Computed values

[r2SCAN] HfZr4 [P-6m2], neutral Hf vacancy, 40-atom cell: density of states within about 0.4 eV of the Fermi level = 0.984 states/eV per atom
[r2SCAN] tungsten titanium germanide (WTiGe2) [Pmm2, no. 25], Ga replacing Ge (next to 6 Ge, 2 Ti and 4 W), 6.25% Ga doping: density of states within about 0.4 eV of the Fermi level = 0.420 states/eV per atom